Computed values

gaseous Ti(SiH3)(NMe2)3, name: tris(dimethylamido)(silyl)titanium / G0W0@ωB97X-D3(BJ)//ωB97X-D3(BJ) (remark: not checked against measurements) / binding energy of occupied level 13 (counted from the highest, with levels of like energy grouped): 19.9 eV / binding energy of occupied level 14 (counted from the highest, with levels of like energy grouped): 22.9 eV / binding energy of occupied level 15 (counted from the highest, with levels of like energy grouped): 27.2 eV
gaseous PPhCl2, name: dichloro(phenyl)phosphine / G0W0@ωB97X-D3(BJ)//ωB97X-D3(BJ) / binding energy of occupied level 13 (counted from the highest, with levels of like energy grouped): 15.8 eV / binding energy of occupied level 14 (counted from the highest, with levels of like energy grouped): 17.4 eV / binding energy of occupied level 15 (counted from the highest, with levels of like energy grouped): 18.8 eV